First-principles data

According to HSE06 on r2SCAN geometries, GaN (space group P63mc) doped with 2.7×10²¹ cm⁻³ Sn (6.25% of the N sublattice) (regularly spaced neutral dopants, constrained to the pristine r2SCAN cell, no SO coupling) (remark: not checked against measurements) has a calculated mean energy of the lowest majority-spin Sn p level in the gap (above the valence band edge) of 1.07 eV, a calculated bottom of the lowest majority-spin Sn p level in the gap (above the valence band edge) of 1.06 eV, a calculated top of the lowest majority-spin Sn p level in the gap (above the valence band edge) of 1.08 eV, a filling of the lowest majority-spin Sn p level in the gap of 100 % and a share on Sn of the lowest majority-spin Sn p level in the gap of 38 %.